Calculated properties

[r2SCAN+rVV10] fcc Cu(110)/rhombohedral IrF3(01-12) interface, fit 3 (remark: this method failed a lab check: work of separation): interfacial work of separation = 1.75 J m-2
[r2SCAN+rVV10] bct In(110)/cubic TiRu(100) interface, fit 4: interfacial work of separation = 3.33 J m-2, shortest nearest-neighbour distance across the interface = 2.75 Å, Φ(In) − Φ(TiRu) = 0.287 eV